{"formula": "orthorhombic thallium copper hafnium sulfide (TlCuHfS₃)", "sg": "No. 63", "xc": "r2SCAN", "rms displacement along one axis at 0 K (Tl) [Å]": 0.049, "rms displacement along one axis at 0 K (Cu) [Å]": 0.051, "rms displacement along one axis at 0 K (Hf) [Å]": 0.034, "rms displacement along one axis at 0 K (S) [Å]": 0.050}
{"formula": "tetragonal cesium platinum chloride (Cs₂PtCl₄)", "sg": "No. 123", "xc": "r2SCAN+rVV10", "rms displacement along one axis at 0 K (Cs) [Å]": 0.052, "rms displacement along one axis at 0 K (Pt) [Å]": 0.040, "rms displacement along one axis at 0 K (Cl) [Å]": 0.063}
{"formula": "rhombohedral nickel titanium sulfide (NiTi₃S₆)", "sg": "No. 148", "xc": "r2SCAN", "rms displacement along one axis at 0 K (Ni) [Å]": 0.048, "rms displacement along one axis at 0 K (Ti) [Å]": 0.046, "rms displacement along one axis at 0 K (S) [Å]": 0.047}
{"formula": "monoclinic lanthanum titanium oxide (La₂Ti₂O₇)", "sg": "No. 4", "xc": "r2SCAN", "rms displacement along one axis at 0 K (La) [Å]": 0.035, "rms displacement along one axis at 0 K (Ti) [Å]": 0.039, "rms displacement along one axis at 0 K (O) [Å]": 0.057}
{"formula": "monoclinic calcium gallium molybdenum oxide (Ca₂GaMoO₆)", "sg": "No. 14", "xc": "r2SCAN+U", "rms displacement along one axis at 0 K (Ca) [Å]": 0.048, "rms displacement along one axis at 0 K (Ga) [Å]": 0.036, "rms displacement along one axis at 0 K (Mo) [Å]": 0.030, "rms displacement along one axis at 0 K (O) [Å]": 0.056}
{"formula": "tetragonal hafnium silicide (Hf₅Si₄)", "sg": "No. 92", "xc": "r2SCAN", "rms displacement along one axis at 0 K (Hf) [Å]": 0.029, "rms displacement along one axis at 0 K (Si) [Å]": 0.046}
{"formula": "cubic ordered GaAs₀.₂₅P₀.₇₅", "sg": "No. 215", "xc": "r2SCAN", "rms displacement along one axis at 0 K (Ga) [Å]": 0.042, "rms displacement along one axis at 0 K (As) [Å]": 0.039, "rms displacement along one axis at 0 K (P) [Å]": 0.046}
{"formula": "trigonal molybdenum nickel phosphide (MoNiP₈)", "sg": "No. 163", "xc": "r2SCAN", "rms displacement along one axis at 0 K (Mo) [Å]": 0.034, "rms displacement along one axis at 0 K (Ni) [Å]": 0.036, "rms displacement along one axis at 0 K (P) [Å]": 0.044}
{"formula": "orthorhombic TaGa₂SbO₈", "sg": "No. 65", "xc": "r2SCAN", "rms displacement along one axis at 0 K (Ga) [Å]": 0.036, "rms displacement along one axis at 0 K (Ta) [Å]": 0.029, "rms displacement along one axis at 0 K (Sb) [Å]": 0.029, "rms displacement along one axis at 0 K (O) [Å]": 0.052}
{"formula": "bixbyite-type Tm₂S₃", "xc": "r2SCAN", "rms displacement along one axis at 0 K (Tm) [Å]": 0.034, "rms displacement along one axis at 0 K (S) [Å]": 0.050}
{"formula": "cubic rubidium lead chloride (Rb₂PbCl₆)", "sg": "No. 225", "xc": "r2SCAN+rVV10", "rms displacement along one axis at 0 K (Rb) [Å]": 0.061, "rms displacement along one axis at 0 K (Pb) [Å]": 0.038, "rms displacement along one axis at 0 K (Cl) [Å]": 0.070}
{"formula": "Ba3CrSn2O9", "sg": "C2/m", "xc": "r2SCAN+U", "rms displacement along one axis at 0 K (Ba) [Å]": 0.034, "rms displacement along one axis at 0 K (Cr) [Å]": 0.036, "rms displacement along one axis at 0 K (Sn) [Å]": 0.028, "rms displacement along one axis at 0 K (O) [Å]": 0.058}